Simulation summary

reaction Zr(MeCp)(CH3)* → Zr(CH3)* + (MeCp)* on Si-terminated ZrSi2(021) (axes c < a < b) / r2SCAN+rVV10//rev-vdW-DF2 (remark: this method puts whole depositions too far uphill) / reaction energy relative to isolated adsorbed species, without coadsorbate interactions 1.21 eV
amorphous indium zinc oxide with an atomic In:Zn ratio of 1:5, O atom (neighbours Zn at 1.90 Å (which has 4 O), Zn at 1.96 Å (4 O), Zn at 1.98 Å (3 O), Zn at 2.01 Å (4 O); H at 2.27 Å; 2.27 Å from the defect) at interstitial H (charge -1; as H on metal; nearest metals Zn at 1.6 Å, Zn at 1.7 Å, Zn at 2.4 Å, Zn at 2.5 Å and In at 3.1 Å) / HSE06 on r2SCAN geometries (remark: such values missed their lab check; a learned potential made the glass; usually not the lowest form at this charge) / nuclear quadrupole coupling constant C_Q of ¹⁷O 1.38 MHz / EFG tensor asymmetry 0.64
the gas-phase dissociative ionization e⁻ + Co(acac)(CO) → Co(CO) + acac⁺ (rearranged) + 2 e⁻, acac: acetylacetonato / PBE0-D3(BJ)//ωB97X-D3(BJ) (remark: not checked against measurements) / thermochemical onset at 0 K 12.90 eV
(Be, Si)-codoped GaN in the rocksalt structure (12.5% and 12.5% of cation sites, respectively), fully relaxed Ga36Be6Si6N48 supercell, one special quasi-random structure / r2SCAN+rVV10 / mean net Bader charge of Ga 1.76 e / mean net Bader charge of Si 3.12 e / mean net Bader charge of Be 1.73 e / mean net Bader charge of N -1.93 e
polar orthorhombic (Pca21) HfO2 with Ga on 9.38% of the cation sites and V on 9.38% of the cation sites, zero external stress, one Hf26Ga3V3O64 SQS supercell, one domain, index 1 for the long axis and 3 for the polar axis, pointing along P relative to fluorite / DFT-r2SCAN (remark: not checked against measurements; functionals disagree widely) / effective thin-film piezoelectric constant d33,f, clamped in plane, along c -10.09 pm/V
zinc-blende CdTe, F_Te center, charge -1, C2v symmetry, local vibrational mode: the highest of 2, an asymmetric Cd-F-Cd stretch / RPBE at r2SCAN's lattice / vibrational wavenumber in the harmonic approximation using a cell with 64 sites and a single k point 305 1/cm
amorphous indium gallium oxide with an atomic In:Ga ratio of 1:2, O atom (bonded to 1 In and 2 Ga; 2.43 Å from the defect) at an O vacancy holding two H (charge +2; as one H on metal and a hydroxyl; the missing O was bonded to 3 Ga; nearest metals Ga at 1.8 Å, Ga at 2.3 Å, Ga at 2.7 Å, Ga at 3.0 Å and Ga at 3.0 Å) / DFT-r2SCAN (remark: not checked against measurements; a learned potential made the glass; without the cell's charged background, about 0.2 eV higher per unit of positive charge; with the core hole its sign may differ) / O 1s BE shift (initial state only) vs. mean O BE of the defect-free film 0.55 eV / ΔE_B(O 1s, initial state) with respect to the same site in the defect-free cell 0.25 eV
H-covered Ge(111) with one adatom bound to each topmost Ge, etch step (*Ge)SiI3 + H(g) → *Ge• + SiHI3(g) (H• breaking the last Si-Ge back bond, from the Si side), A_cell = 1.25 nm² / HSE06-D3(BJ)//r2SCAN+rVV10 (remark: its electronic state is in doubt; its k-points omit Γ, so the gap may be too wide) / theoretical electronic band gap of the thin slab in the transition structure, with surface states included 0.28 eV
gaseous AlBr3(NHMe2), name: tribromo(dimethylamine)aluminium / G0W0@ωB97X-D3(BJ)//ωB97X-D3(BJ) (remark: not checked against measurements) / ionisation energy of occupied level 8, counted from the highest, degenerate levels grouped 14.7 eV / ionisation energy of occupied level 9, counted from the highest, degenerate levels grouped 15.0 eV / ionisation energy of occupied level 10, counted from the highest, degenerate levels grouped 15.5 eV / ionisation energy of occupied level 11, counted from the highest, degenerate levels grouped 16.9 eV / ionisation energy of occupied level 12, counted from the highest, degenerate levels grouped 17.7 eV / ionisation energy of occupied level 13, counted from the highest, degenerate levels grouped 18.8 eV
monoclinic ZrO2 (space group No. 14), N_O-La_Zr, charge +1, spin 1/2, on the O site with 3 Zr at a mean 2.09 Å, about C1 symmetry, nucleus: Zr with 6 O at 2.06 to 2.29 Å and 1 N at 2.31 Å, 2.31 Å from the atom with the most spin / PBEsol on HSE06 geometries / quadrupole interaction constant eQV_zz/h for zirconium-91 34.1 MHz / spin density integrated over the atom's Voronoi cell -0.005 electrons
low-cristobalite SiO2(101) (single-silanol coverage: 4.9 nm⁻²), band of the torsion of OH bonded to Si (one mode per cell) at the reacting site before the step O-HfCl3* + MeNH2 → O-HfCl2(NHMe)* + HCl (earlier: HfCl4 binds at O-H and loses Cl as HCl), 1.6 nm² per periodic cell / r2SCAN+rVV10 (remark: not checked against measurements) / IR intensity per cell with the field normal to the surface 3.4 km/mol
HF2⁻ attack on a Hf(OH)3-OHf(OH)3 cluster representing HfO2 with Hf–O bond rupture in aqueous medium, 3 additional explicit H₂O, etchant at 1 mol L⁻¹, path starting with binding of the new group at the metal center / LC-ωPBE-D3(BJ)/SMD//B3LYP-D4 (remark: this method missed its lab check; the metal has fewer neighbors than in many solids, so may react far more easily than its film; the metal may hold too few waters; ωB97M-V's barriers on metals are below measured ones; forms with a further bridge, which can be much lower, were left out) / largest free energy barrier at 25 °C measured from the reactants or any preceding minimum 62.8 kJ mol⁻¹ / log₁₀(k_TST/s⁻¹) per bond (25 °C, [etchant] = 1 M) 1.8
subsurface O interstitial in TiSi(210) (Si/Ti termination), axes b < c < a, the most weakly bound atom of an adsorbed layer of 5.1 O atoms/nm² (5 per cell), with the others left on the surface, most stable site up to 2.15 Å deep / r2SCAN+rVV10 on rescaled rev-vdW-DF2 geometries (remark: the same calculation in rev-vdW-DF2 missed its lab check on pure metals) / energy relative to adsorbed O 1.40 eV
O vacancy with added S near the amorphous HfO2/amorphous In3GaZn2O8 interface, a-HfO2 side of interface 1, d = 0.1 Å / TASK (remark: one site in one model; a metastable level in HSE06; the glass itself may hold the carrier; the defect moves or rebonds away from this site; includes a wider rearrangement of the stack; the same calculation in HSE06 missed its lab check) / (+6/+5) charge transition level above the VBM of amorphous In3GaZn2O8 1.32 eV
ordered ZnSe0.25S0.75 (space group No. 215), Au_Zn center, alloy with ordered site occupancies / DD-RSH-CAM / minimum Au–S interatomic distance in charge state +1 2.36 Å / Au displacement from the ideal lattice site, charge state +1 0.29 Å / minimum Au–S interatomic distance in charge state 0 2.35 Å / Au displacement from the ideal lattice site, charge state 0 0.43 Å / minimum Au–S interatomic distance in charge state -1 2.42 Å / Au displacement from the ideal lattice site, charge state -1 0.32 Å
a-InGaZnO4, O atom (bonded to 2 In and 1 Ga; to 3 In and 1 Ga without the defect; 3.57 Å from the defect) at interstitial H (charge +1; as a hydroxyl; nearest metals Ga at 2.3 Å, In at 2.5 Å, Zn at 2.5 Å, In at 2.8 Å and In at 3.4 Å) / LAK on r2SCAN geometries (remark: such values missed their lab check; a learned potential made the glass; includes a lasting rearrangement of the glass) / nuclear quadrupole coupling constant C_Q of ¹⁷O 3.16 MHz
monoclinic HfO2 (space group No. 14), Sn_Hf-S_O, charge -1, spin 1/2, on the O site with 3 Hf at a mean 2.08 Å, about C1 symmetry, nucleus: O with 3 Hf at 2.09 to 2.24 Å and 1 Sn at 2.13 Å, 2.13 Å from the atom with the most spin / PBEsol on HSE06 geometries (remark: this charge is never the stable one) / ¹⁷O hyperfine coupling (A_xx + A_yy + A_zz)/3 -76.5 MHz / anisotropic part b of the ¹⁷O hyperfine interaction (A∥ = a_iso + 2b) -8.15 MHz / nuclear quadrupole coupling constant of ¹⁷O -2.07 MHz / spin density integrated over the atom's Voronoi cell 0.068 electrons
polar orthorhombic (Pca21) HfO2 with Mg on 6.25% of the cation sites and Nb on 12.5% of the cation sites, zero external stress, one Hf26Nb4Mg2O64 SQS supercell, one domain, index 1 for the long axis and 3 for the polar axis, pointing along P relative to fluorite / DFT-r2SCAN (remark: not checked against measurements) / piezoelectric coefficient e33 -1.43 C/m2 / piezoelectric coefficient e31 -2.67 C/m2 / piezoelectric coefficient e32 -1.74 C/m2 / piezoelectric coefficient e15 -0.39 C/m2 / piezoelectric coefficient e24 0.64 C/m2
wurtzite InN (space group P63mc), Hf on In's site, charge +1, no free-carrier scattering, 1e20 defects/cm³, averaged over directions / HSE06 (partly with r2SCAN force constants) + T-matrix and Boltzmann transport (remark: the same calculation in r2SCAN missed its lab check on dopants that give free carriers; the defect's scattering is probably a little low) / lattice contribution to thermal conductivity at 300 K including boundary scattering with L_b = 20 nm 12.2 W/mK / lattice contribution to thermal conductivity at 300 K including boundary scattering with L_b = 100 nm 32.7 W/mK / lattice contribution to thermal conductivity at 300 K including boundary scattering with L_b = 1000 nm 69.5 W/mK
Pt(111)-(2×2) with 0.25 ML of O in fcc sites, C atom (in C5H5; bonded to H and 2 C, and to Pt of the surface; one of 3 alike) of the adsorbed product of the step RuCp2 → Ru(C5H5)* + C5H5*, coverage = 0.94/nm2 / r2SCAN on r2SCAN+rVV10 geometries (remark: the program warned about the relaxation's electronic state; the product may have lower forms) / ground-state QTAIM charge of C -0.06 e / final-state partial charge on C from Bader analysis, including the charge of the core hole -1.02 e / number of electrons gained by the adsorbate on core-hole formation from Bader analysis, which overestimates the charge transfer 0.96 / difference between the highest and lowest initial-state C 1s shifts of like atoms 0.17 eV
isolated Ta adatom on Cu(100) under 1.5% biaxial compressive strain / transition-state theory on PBEsol with r2SCAN+rVV10's prefactor (remark: not checked against measurements; functionals disagree on its spin) / hop frequency per pathway in the easiest direction at 25 °C 0.085 s⁻¹ / hop frequency per pathway in the easiest direction at 100 °C 44 s⁻¹ / hop frequency per pathway in the easiest direction at 250 °C 54000 s⁻¹ / hop frequency per pathway in the easiest direction at 400 °C 2.8e+06 s⁻¹
Hf(C3H4O3)(OH)4²⁻ ion in water solution, distorted octahedral, singlet, ligand bound by 1 alcohol O and 1 carboxyl O; ligand, in any protonation state: L-lactate / B3LYP-D4/C-PCM with no outer waters / length of the Hf–O bond to the ligand's alcohol group 2.079 Å / hafnium–carboxyl oxygen bond length 2.261 Å / shortest bond distance r(Hf–OH) 2.074 Å / greatest hafnium–oxygen distance to coordinated OH⁻ 2.098 Å
InAlP2 in the P-4m2 structure with 6.25% substitution of Al by Cd (6.8×10²⁰ cm⁻³), chemically ordered alloy, periodic neutral impurities, r2SCAN lattice of the undoped host, spin-orbit coupling neglected / TASK on r2SCAN geometries (remark: not checked against measurements) / doped-to-undoped band velocity ratio at the Fermi surface, corrected for supercell band folding 0.92 / spectral weight retained by the unfolded band at E_F 71 % / Cd character of the band at the Fermi surface 4.6 % / percentage contribution of the replaced atom to the undoped band at the Fermi level 0.3 %
hydroxylated anatase TiO2(001) surface (4.7 terminal OH/nm²), surface Ti atom (bonded to 4 O, and to O of the adsorbate; 1.5 Å below the adsorbate-free surface's top heavy atom) beside the adsorbed product of the step OH* + tBuOH → OtBu* + H2O, coverage = 0.78/nm2 / HSE06 ΔSCF on r2SCAN+rVV10 geometries (remark: the real surface's full reconstruction is left out; the product may have lower forms; less sure for a transition metal in a compound) / titanium 2p3/2 core-electron binding energy shift (ΔCEBE) from the same level in the substrate -0.48 eV
bixbyite Y2O3, Ag_i center, ground-state configuration along the migration path / DFT-r2SCAN (remark: a rival form or path lies close; not checked against measurements) / algebraically smallest eigenvalue of P_ij, the elastic dipole tensor, in the +1 charge state with E_F at the valence-band edge (positive if the crystal expands) 8.4 eV / P_2 (principal elastic dipole components ordered P_1 ≤ P_2 ≤ P_3, positive = expansive), q = +1, E_F = E_VBM 12.6 eV / largest principal value of the elastic dipole tensor in charge state +1 with the Fermi level at the VBM (positive for lattice expansion) 12.6 eV
bare InAs(110), etch step (*As)2(*AsCl)InCl → the surface without it + InCl(g) (InCl leaving; once the site has reacted with 1 Cl2), 1.57 nm² cell / r2SCAN+rVV10 (remark: not checked against measurements; it's only for a move to another site; other bonds change too; the saddle covers only part of the step; the saddle may be that of another motion) / activation energy 2.03 eV / backward barrier from the adsorbed product state 0.54 eV / overall barrier including desorption (largest rise from any state to a later one) 2.52 eV
reaction MoCp2Cl2(g) + 10/3 N2O(g) → Mo(s) + 4/3 CpH(g) + 10/3 CO(g) + 10/3 N2(g) + 2 HCl(g) / rev-vdW-DF2 (remark: this method missed its lab check, putting depositions too far uphill) / reaction energy without zero-point or thermal corrections -2.63 eV / reaction free energy at 200 °C with each gas at 1 bar -7.57 eV / reaction free energy at 300 °C with each gas at 1 bar -8.47 eV / reaction free energy at 400 °C with each gas at 1 bar -9.37 eV
transition state of the gas-phase abstraction Ir(EtCp)(CO)2 + NH2 → Ir(cyclo[C(CHCH3)CHCHCHCH])(CO)2 + NH3, doublet PES / ωB97X-D3(BJ) / abs(ν_imag) 1780 1/cm / Hirshfeld group charge Q of the atoms originating from the first reactant 0.09 e / fragment spin population of reactant 1 0.44
amorphous In-Ga-Zn oxide (In:Ga:Zn = 1:3:6), O atom (neighbours Zn at 1.87 Å (which has 4 O), Zn at 1.97 Å (4 O), Zn at 2.03 Å (4 O), In at 2.23 Å (5 O); 3.72 Å from the defect) at an O vacancy (charge +2; the missing O was bonded to 1 In and 3 Zn; nearest metals Zn at 2.0 Å, Zn at 2.0 Å, In at 2.4 Å, Zn at 2.5 Å and Zn at 2.9 Å), 1 eV broadening, energy scale calibrated to ZnO's measured peak / LAK with a full core hole on r2SCAN geometries (remark: not checked against measurements; a learned potential made the glass) / O K-edge XAS peak cross-section (1st of 4 peaks) 0.92 Mb / O K-edge XANES peak height (absolute cross section, 2nd of 4 peaks) 0.76 Mb / peak absorption cross section σ_peak at the oxygen K edge (3rd peak out of 4) 0.80 Mb / σ_abs at the 4th of 4 O K-edge maxima 0.45 Mb
H-saturated Si(111) (one H per top Si) after 7.8 nm⁻² of exchange, F replacing H, one impact of a neutral 25 eV Ar atom, perpendicular incidence, target point 0.1 Å from the highest Si, line 0.10 Å from F lying 1.6 Å above the top and 0.10 Å from Si lying at the top, substrate at 0 K, snapshot at the projectile's force maximum / r2SCAN+rVV10 on r2SCAN geometries (remark: not checked against measurements; one trajectory, not a mean) / PE vs. resting slab + distant projectile 12.16 eV
cleavage of TiCl4* into TiCl3* + Cl* on an Al3Ti(110) slab terminated by Al and pre-covered by 3.6 CH3CH(CH2)CH3 per nm², slab cell with a surface area of 1.4 nm² / rev-vdW-DF2 (remark: this method missed its lab check on clean surfaces' barriers; the layer rearranges into a higher form than its reference, and a lower one may exist; getting through the layer probably has a higher barrier; it binds differently on the clean surface) / transition-state destabilization relative to the clean surface, both energies referenced to the gas (positive = less stable) 2.11 eV
As dangling bond (backed by one As, one Ga and one In) with added O near the interface of Al2O3 on As-terminated In0.5Ga0.5As(001), distance from interface 1 0.9 Å, within In0.5Ga0.5As, upper (001) face ending in As and adjoining Al2O3 / DFT-HSE06 (remark: one site in one model; the site was built around H, so may be tight; a lower structure may be missing; the passivant doesn't stay bonded at the defect; the defect moves or rebonds away from this site; not checked against measurements) / O binding energy relative to the gas-phase atom (positive when bound, electron chemical potential at the In0.5Ga0.5As CBM) 5.63 eV